First-principles data

r2SCAN run on gadolinium orthoaluminate (GdAlO₃) in R-3c finished: rms displacement at 298 K (Gd, c) = 0.078 Å, rms displacement at 298 K (Gd, perpendicular to c) = 0.065 Å, rms displacement at 298 K (Al, c) = 0.055 Å, rms displacement at 298 K (Al, perpendicular to c) = 0.055 Å, rms displacement at 298 K (O, c) = 0.084 Å, rms displacement at 298 K (O, perpendicular to c) = 0.074 Å
r2SCAN run on AgBiF4 in P4/mmm finished: rms displacement at 298 K (Ag, c) = 0.105 Å, rms displacement at 298 K (Ag, perpendicular to c) = 0.125 Å, rms displacement at 298 K (Bi, c) = 0.107 Å, rms displacement at 298 K (Bi, perpendicular to c) = 0.090 Å, rms displacement at 298 K (F, c) = 0.120 Å, rms displacement at 298 K (F, perpendicular to c) = 0.131 Å
r2SCAN run on BeGeN2 in Pna21 finished: rms displacement at 298 K (N, a) = 0.057 Å, rms displacement at 298 K (N, b) = 0.057 Å, rms displacement at 298 K (N, c) = 0.056 Å
r2SCAN+rVV10 run on Sr₄As₂O in I4/mmm finished: rms displacement at 298 K (Sr, c) = 0.118 Å, rms displacement at 298 K (Sr, perpendicular to c) = 0.116 Å, rms displacement at 298 K (As, c) = 0.086 Å, rms displacement at 298 K (As, perpendicular to c) = 0.112 Å, rms displacement at 298 K (O, c) = 0.285 Å, rms displacement at 298 K (O, perpendicular to c) = 0.077 Å
r2SCAN+U run on HfMoO₄ in C2/m finished: rms displacement at 298 K (Hf, a) = 0.060 Å, rms displacement at 298 K (Hf, b) = 0.071 Å, rms displacement at 298 K (Hf, c) = 0.054 Å, rms displacement at 298 K (Mo, a) = 0.057 Å, rms displacement at 298 K (Mo, b) = 0.056 Å, rms displacement at 298 K (Mo, c) = 0.050 Å
r2SCAN run on C14 TiMn₂ finished: rms displacement at 298 K (Ti, c) = 0.066 Å, rms displacement at 298 K (Ti, perpendicular to c) = 0.069 Å, rms displacement at 298 K (Mn, c) = 0.073 Å, rms displacement at 298 K (Mn, perpendicular to c) = 0.064 Å
r2SCAN run on LaZnPO in P4/nmm finished: rms displacement at 298 K (O, c) = 0.095 Å, rms displacement at 298 K (O, perpendicular to c) = 0.077 Å
r2SCAN run on ordered ZnGeAs₀.₅P₁.₅ in C2 finished: rms displacement at 298 K (As, a) = 0.084 Å, rms displacement at 298 K (As, b) = 0.082 Å, rms displacement at 298 K (As, c) = 0.083 Å, rms displacement at 298 K (P, a) = 0.081 Å, rms displacement at 298 K (P, b) = 0.083 Å, rms displacement at 298 K (P, c) = 0.082 Å
r2SCAN run on Sr₃VN₃ in Cmcm finished: rms displacement at 298 K (Sr, a) = 0.096 Å, rms displacement at 298 K (Sr, b) = 0.091 Å, rms displacement at 298 K (Sr, c) = 0.084 Å, rms displacement at 298 K (V, a) = 0.079 Å, rms displacement at 298 K (V, b) = 0.069 Å, rms displacement at 298 K (V, c) = 0.069 Å
r2SCAN run on Cs₂SnAs₂O₆ in P-3m1 finished: rms displacement at 298 K (Cs, c) = 0.137 Å, rms displacement at 298 K (Cs, perpendicular to c) = 0.160 Å, rms displacement at 298 K (Sn, c) = 0.126 Å, rms displacement at 298 K (Sn, perpendicular to c) = 0.066 Å, rms displacement at 298 K (As, c) = 0.118 Å, rms displacement at 298 K (As, perpendicular to c) = 0.077 Å
r2SCAN run on AgInS2 in Pna21 finished: rms displacement at 298 K (Ag, a) = 0.187 Å, rms displacement at 298 K (Ag, b) = 0.185 Å, rms displacement at 298 K (Ag, c) = 0.180 Å, rms displacement at 298 K (In, a) = 0.123 Å, rms displacement at 298 K (In, b) = 0.124 Å, rms displacement at 298 K (In, c) = 0.124 Å
r2SCAN run on Cu₂HgSiSe₄ in Pmn2₁ finished: rms displacement at 298 K (Cu, a) = 0.135 Å, rms displacement at 298 K (Cu, b) = 0.143 Å, rms displacement at 298 K (Cu, c) = 0.131 Å, rms displacement at 298 K (Hg, a) = 0.168 Å, rms displacement at 298 K (Hg, b) = 0.155 Å, rms displacement at 298 K (Hg, c) = 0.139 Å
r2SCAN+rVV10 run on PrTeCl in P4/nmm finished: rms displacement at 298 K (Pr, c) = 0.086 Å, rms displacement at 298 K (Pr, perpendicular to c) = 0.088 Å, rms displacement at 298 K (Te, c) = 0.085 Å, rms displacement at 298 K (Te, perpendicular to c) = 0.092 Å, rms displacement at 298 K (Cl, c) = 0.099 Å, rms displacement at 298 K (Cl, perpendicular to c) = 0.095 Å
r2SCAN run on La₃SbN₂ in Pmmn finished: rms displacement at 298 K (N, a) = 0.096 Å, rms displacement at 298 K (N, b) = 0.089 Å, rms displacement at 298 K (N, c) = 0.105 Å
r2SCAN run on chopinite magnesium orthophosphate finished: rms displacement at 298 K (Mg, a) = 0.081 Å, rms displacement at 298 K (Mg, b) = 0.074 Å, rms displacement at 298 K (Mg, c) = 0.076 Å, rms displacement at 298 K (P, a) = 0.067 Å, rms displacement at 298 K (P, b) = 0.060 Å, rms displacement at 298 K (P, c) = 0.063 Å
r2SCAN run on ordered Ge₀.₅Si₀.₅ in P-6m2 finished: rms displacement at 298 K (Ge, c) = 0.078 Å, rms displacement at 298 K (Ge, perpendicular to c) = 0.079 Å, rms displacement at 298 K (Si, c) = 0.077 Å, rms displacement at 298 K (Si, perpendicular to c) = 0.081 Å